Computed values

melt-quenched amorphous InGaZnO4 (quench rate 270 K/ps), O atom (neighbours Zn at 2.00 Å (which has 4 O), Ga at 2.00 Å (5 O), In at 2.12 Å (6 O), Zn at 2.22 Å (4 O)), 1 eV broadening applied, energies calibrated with the experimental ZnO peak, for defect-free quenched realization 4 after reorganising to a lower-energy structure by r2SCAN with a full core hole (remark: such values missed their lab check; a learned potential made the glass) -> oxygen K-edge XAS onset (0.25 Mb cross-section threshold) 531.69 eV, centroid energy of the O K-edge absorption spectrum between 528 and 548 eV 538.36 eV, photon energy of the 1st of 2 absorption maxima at the oxygen K edge 534.7 eV, O K-edge NEXAFS peak energy (2nd peak out of 2) 539.5 eV